DFT results

- AgSn2Te3 (silver tin telluride) in Immm, no. 71, +1% uniaxial strain along [010]: PBEsol (remark: without LO-TO splitting) highest zone-center phonon 122 cm-1
- intermetallic HfFeIrIn in F-43m, no. 216, -1.2% biaxial strain in the (110) plane: AM05 density of states within about 0.2 eV of the Fermi level 0.265 states/eV per atom, mean Fermi velocity 2.421 10⁵ m/s
- EuAg4Sb2 in R-3m: r²SCAN theoretical band gap 0.00 eV
- HfSc2Mn3Ge3 (hafnium scandium manganese germanide) in Amm2, no. 38: TPSS magnetic moment 0.87 μB/atom
- As2O2Sr2Te3 in C2/m, no. 12: r²SCAN formation energy -1.43 eV/atom
- intermetallic CuAu2AgIn in P3m1, no. 156: TM density of states within about 0.2 eV of the Fermi level 0.303 states/eV per atom
- CsVP2 in Fd-3m: r²SCAN density 3.151 g/cm³, mean distance to the nearest neighbour 2.692 Å, lattice constant a 10.12 Å, mean distance from the P site to its 2 nearest neighbours 2.191 Å
- CNVW3 in Imm2, no. 44, +1.5% biaxial strain in the (010) plane: PBEsol+DMFT largest lasting moment of a d shell in the paramagnet 0.158 μB, largest instantaneous moment of a d shell 1.805 μB, mass enhancement of the quasiparticles 1.123
- KNa3Pt2H4 (potassium sodium platinum hydride) in P-4m2, no. 115: r²SCAN (remark: without LO-TO splitting) highest zone-center phonon 2039 cm-1
- intermetallic RhIr2 in P-3m1, no. 164: r²SCAN density 19.22 g/cm³, mean distance to the nearest neighbour 2.705 Å, lattice constant a 2.707 Å, lattice constant c 6.636 Å, mean distance from the Rh site to its 12 nearest neighbours 2.709 Å
- Ta3W6NbNi2 in Immm, on the lattice of Ta3W6NbMo2: rVV10 theoretical band gap 0.00 eV
- intermetallic TiAg2In in P4mm, no. 99: PET-OMAD-S (machine-learned potential) bulk modulus 104 GPa
- Ca3Mg2Cu2As4 (calcium magnesium copper arsenide) in P-3m1, no. 164: HSE06 theoretical smallest direct gap 1.415 eV
- Ti2GeN in R-3m: HSE06 (remark: without LO-TO splitting) highest zone-center phonon 623 cm-1
- Be3Zn2S5 (beryllium zinc sulfide) in R3m, no. 160: PET-OMat-S (machine-learned potential) shear modulus (Hill average) 46.79 GPa, Young's modulus (Hill average) 117.7 GPa, elastic constant C11 146.0 GPa, elastic constant C12 47.44 GPa, elastic constant C13 41.08 GPa, elastic constant C33 177.3 GPa
- intermetallic RhPtAl2 in Fm-3m, no. 225: PBEsol (remark: without LO-TO splitting) highest zone-center phonon 316 cm-1
- intermetallic Ti3TaIn2 in P4/mmm, no. 123, at 10 GPa: LDA density of states within about 0.2 eV of the Fermi level 0.647 states/eV per atom
- intermetallic NiPdAgIn in Pmmm, no. 47: RPA@r2SCAN formation energy -0.20 eV/atom
- Cl2F4Rb2Zr in C2/m, no. 12, on the lattice of Rb2TiF4Cl2: r²SCAN lowest optical phonon at the zone centre (negative if imaginary) 17.41 cm⁻¹, mean electronic relative permittivity 2.417, long-wavelength refractive index (mean over directions) 1.555
- As3Ga5InSb3 in P3m1, no. 156: r²SCAN formation energy -0.29 eV/atom
- YRh2GeAs in I4mm: HSE06 elastic constant C33 245.7 GPa, elastic constant C44 67.80 GPa, Poisson's ratio (Hill average) 0.294, longitudinal speed of sound in a polycrystal 5.410 km/s, transverse speed of sound in a polycrystal 2.924 km/s, elastic Debye temperature 377.1 K
- InGa3Sb4 (indium gallium antimonide) in Cm, no. 8: PET-OMat-S (machine-learned potential) elastic Debye temperature 222.5 K
- BiLaNa2STe3 in Pm, no. 6: LDA electron effective mass 0.24 m_e
- VP (vanadium phosphide) in I41md, no. 109, on the lattice of WP: BEEF-vdW lowest optical phonon at the zone centre (negative if imaginary) 194.8 cm⁻¹